First-principles data

| Formula | System | Theory | Remark | Result |
|---|---|---|---|---|
| few-layer WSe<sub>2</sub> (5 layers, AbA BcB AbA CaC AbA stacking order) | sites lettered from the bottom, anions in capitals | LDA | not checked against measurements | mean electrostatic potential at layer 2's atoms minus layer 1's (from the bottom) -49.5 mV; mean electrostatic potential at layer 3's atoms minus layer 2's (from the bottom) 62.7 mV; mean electrostatic potential at layer 4's atoms minus layer 3's (from the bottom) 63.8 mV; mean electrostatic potential at layer 5's atoms minus layer 4's (from the bottom) -76.1 mV |
| 5-layer stack of BN in Ab Bc Ab Ca Ab stacking | sites lettered from the bottom, anions in capitals | rev-vdW-DF2 | not checked against measurements | mean electrostatic potential at layer 2's atoms minus layer 1's (from the bottom) 157.1 mV; mean electrostatic potential at layer 3's atoms minus layer 2's (from the bottom) -134.1 mV; mean electrostatic potential at layer 4's atoms minus layer 3's (from the bottom) -137.8 mV; mean electrostatic potential at layer 5's atoms minus layer 4's (from the bottom) 103.0 mV |
| a 4-layer stack of MoS2 in AbA CaC BcB CbC stacking | sites lettered from the bottom, anions in capitals | r²SCAN+rVV10 | not checked against measurements | mean electrostatic potential at layer 2's atoms minus layer 1's (from the bottom) 62.7 mV; electron transfer upward from layer 1 to layer 2 -1.79 ×10¹² cm⁻²; mean electrostatic potential at layer 3's atoms minus layer 2's (from the bottom) 55.2 mV; electron transfer upward from layer 2 to layer 3 -1.76 ×10¹² cm⁻²; mean electrostatic potential at layer 4's atoms minus layer 3's (from the bottom) -7.5 mV; electron transfer upward from layer 3 to layer 4 0.10 ×10¹² cm⁻² |
| a 3-layer stack of H-MoTe2 in AbA BcB CaC stacking | sites lettered from the bottom, anions in capitals | LDA | not checked against measurements | mean electrostatic potential at layer 2's atoms minus layer 1's (from the bottom) -54.5 mV; mean electrostatic potential at layer 3's atoms minus layer 2's (from the bottom) -79.8 mV |
| 4L-MoSe<sub>2</sub> with the stacking sequence AbA-CaC-AbA-BaB | sites lettered from the bottom, anions in capitals | r²SCAN+rVV10 | not checked against measurements | mean electrostatic potential at layer 2's atoms minus layer 1's (from the bottom) 53.7 mV; electron transfer upward from layer 1 to layer 2 -1.56 ×10¹² cm⁻²; mean electrostatic potential at layer 3's atoms minus layer 2's (from the bottom) -47.3 mV; electron transfer upward from layer 2 to layer 3 1.53 ×10¹² cm⁻²; mean electrostatic potential at layer 4's atoms minus layer 3's (from the bottom) -8.7 mV; electron transfer upward from layer 3 to layer 4 0.08 ×10¹² cm⁻² |
| a stack of α-In2Se3-type Ga2Se3 (fourfold side down), α-In2Se3-type Ga2Se3 (fourfold side down) and α-In2Se3-type Ga2Se3 (fourfold side up) (bottom to top) in AbBcA BcCaB CbAaC stacking | sites lettered from the bottom, anions in capitals | rev-vdW-DF2 with spin-orbit coupling | not checked against measurements; rough, as the gap is nearly or fully closed | mean electrostatic potential at layer 2's atoms minus layer 1's (from the bottom) -868.9 mV; mean electrostatic potential at layer 3's atoms minus layer 2's (from the bottom) 74.3 mV |
| a 5-layer stack of GaS in AbbA CaaC AbbA CaaC AbbA stacking | sites lettered from the bottom, anions in capitals | LDA | not checked against measurements | mean electrostatic potential at layer 2's atoms minus layer 1's (from the bottom) 29.1 mV; mean electrostatic potential at layer 3's atoms minus layer 2's (from the bottom) -24.1 mV; mean electrostatic potential at layer 4's atoms minus layer 3's (from the bottom) 24.1 mV; mean electrostatic potential at layer 5's atoms minus layer 4's (from the bottom) -29.1 mV |
| 3-layer stack of InSe in AbbA CaaC AbbA stacking | sites lettered from the bottom, anions in capitals | rev-vdW-DF2 with spin-orbit coupling | not checked against measurements | mean electrostatic potential at layer 2's atoms minus layer 1's (from the bottom) 29.5 mV; mean electrostatic potential at layer 3's atoms minus layer 2's (from the bottom) -29.5 mV |
| a 5-layer stack of WS2 in AbA CaC BcB CaC AbA stacking | sites lettered from the bottom, anions in capitals | HSE06 on r²SCAN+rVV10 geometries | not checked against measurements | mean electrostatic potential at layer 2's atoms minus layer 1's (from the bottom) 54.4 mV; mean electrostatic potential at layer 3's atoms minus layer 2's (from the bottom) 49.2 mV; mean electrostatic potential at layer 4's atoms minus layer 3's (from the bottom) -49.2 mV; mean electrostatic potential at layer 5's atoms minus layer 4's (from the bottom) -54.4 mV |
| a 3-layer stack of α-In2Se3 (fourfold side down) in AbBcA BaAcB AbBcA stacking | sites lettered from the bottom, anions in capitals | LDA | not checked against measurements; rough, as the gap is nearly or fully closed | mean electrostatic potential at layer 2's atoms minus layer 1's (from the bottom) -690.6 mV; mean electrostatic potential at layer 3's atoms minus layer 2's (from the bottom) -653.5 mV |
| a stack of α-In2Se3-type In2S3 (fourfold side up), α-In2Se3-type In2S3 (fourfold side down) and α-In2Se3-type In2S3 (fourfold side down) (bottom to top) in AcBbA BcCaB CaAbC stacking | sites lettered from the bottom, anions in capitals | HSE06 on r²SCAN+rVV10 geometries | not checked against measurements | mean electrostatic potential at layer 2's atoms minus layer 1's (from the bottom) 16.4 mV; mean electrostatic potential at layer 3's atoms minus layer 2's (from the bottom) -1700.4 mV |
| 4-layer stack of WSi2N4 in AbBcBbA BcCaCcB CaAbAaC AbBcBbA stacking | sites lettered from the bottom, anions in capitals | rev-vdW-DF2 with spin-orbit coupling | not checked against measurements | mean electrostatic potential at layer 2's atoms minus layer 1's (from the bottom) 140.7 mV; mean electrostatic potential at layer 3's atoms minus layer 2's (from the bottom) 139.9 mV; mean electrostatic potential at layer 4's atoms minus layer 3's (from the bottom) 135.7 mV |